First-principles data

cubic ZrIr3 (110)/SiO2 (100) (P41212) interface / r2SCAN+rVV10 / d_min (film–substrate) 1.92 Å
cubic Co2MnGa (111)/benitoite-type BaTiSi3O9 (0001) interface / r2SCAN+rVV10 / d_min (film–substrate) 1.92 Å / interface dipole Δ -0.40 eV
tetragonal CuAl2 (211)/α-CdP2 (100) interface / r2SCAN+rVV10 / d_min (film–substrate) 2.32 Å / interface dipole Δ 0.31 eV
tetragonal InGaP2 (100) [zincblende (110)]/brownmillerite Ba2In2O5 (100) interface / r2SCAN+rVV10 / d_min (film–substrate) 2.06 Å / interface dipole Δ 0.66 eV
1T-PdTe2 (0001)/orthorhombic RuAs2 (010) interface / r2SCAN+rVV10 / d_min (film–substrate) 2.64 Å / interface dipole Δ -0.06 eV
orthorhombic Cr3C2 (001)/cubic CeO2 (110) interface / r2SCAN+rVV10 / d_min (film–substrate) 1.89 Å / interface dipole Δ 1.45 eV
cubic ScAl3 (100)/monoclinic HfO2 (111) interface / r2SCAN+rVV10 / d_min (film–substrate) 1.97 Å / interface dipole Δ -0.01 eV
rhombohedral As (0001)/monoclinic HfO2 (10-1) interface / r2SCAN+rVV10 / d_min (film–substrate) 1.88 Å / interface dipole Δ 0.20 eV
fcc Ni (110)/tetragonal AlInAs2 (100) [zincblende (110)] interface / r2SCAN+rVV10 / d_min (film–substrate) 2.35 Å / interface dipole Δ -0.21 eV
cubic Fe4N (100)/tetragonal LaCuOS (001) interface / r2SCAN+rVV10 / d_min (film–substrate) 2.34 Å / interface dipole Δ 1.19 eV
L12 ScRh3 (110)/rhombohedral CaPdF6 (01-12) interface / r2SCAN+rVV10 / d_min (film–substrate) 1.98 Å / interface dipole Δ -3.07 eV
hexagonal Ru (10-11)/tetragonal BaCu2O2 (112) interface / r2SCAN+rVV10 / d_min (film–substrate) 1.96 Å / interface dipole Δ 1.88 eV